Computed values

Compound, Symmetry, System, Functional, Remark, Conduction-band effective mass [mₑ], experimental value
SnS2, Fd-3m, -, DFT (PBEsol), -, 0.40, -
HfTiO4, R-3m, -, DFT (PBEsol), -, 0.95, -
SrHfCO, P3m1, -, SCAN, -, 0.44, -
CdZnGeO4, Pmma, -, DFT (PBE), -, 0.16, -
Rb2HgF4, I4/mmm, under an applied pressure of 1.5 GPa, AM05, -, 0.61, -
Sn2GeSi3N8, Pm, -, DFT (PBE), -, 0.32, -
pyrargyrite (Ag3SbS3), R3c, under an applied pressure of 1.5 GPa, DFT (PBEsol), -, 0.39, -
cinnabar (HgS), P3221, -1% isotropic strain within the (0001) plane, PBE+D3(BJ), -, 0.70, "unstrained HgS (sphalerite, F-43m): electron mass 0.045 m_e"
Na2TaNbO6, R-3, -, DFT (PBEsol), doubtful, 0.46, -
ZrWO5, I4mm, -, SCAN, -, 0.46, -
moschelite (HgI), I4/mmm, at 3 GPa, r²SCAN+D3(BJ), doubtful, 0.17, -
YScAl2O6, P-3m1, -, DFT-LDA, -, 0.44, -
ordered Sc0.75In0.25N, C2/m, -, DFT (PBE), -, 0.48, -
SnZnSi2O6, C2/c, -, rSCAN, doubtful, 1.17, -
NaBiTiSnO6, R3, -2% uniaxial strain along [11-20], DFT (PBEsol), -, 0.75, -
CsRbPt3S4, Cmmm, -, DFT (PBEsol), -, 0.99, -
K3Sb, P63/mmc, under an applied pressure of 4 GPa, GLLB-SC, -, 0.28, -
InGaCdO4, R3m, +2.25% shear strain between [1-100] and [11-20], PBE+D3(BJ), "doubtful: differences from other cells or methods may come from unequal k-meshes, smearings or other settings", 0.14, -
LiGeTaO5, C2/c, uniaxial strain ε = +1.2% along [010], DFT (PBEsol), -, 1.04, -
ordered Ga0.5Al0.5Sb, Cm, uniaxial strain ε = +1.6% along [001], DFT (PBE), -, 0.09, -
Sr8Sb4OH2, I4/mmm, -, vdW-DF, -, 0.73, -
Na2HgI4, I-4, +2% isotropic strain within the (001) plane, DFT (PBE), -, 0.61, -
GeSi3, P3m1, -, GFN1-xTB (tight binding), -, 0.30, -
Tl3BiSe3, R3m, -, GLLB-SC, -, 0.51, -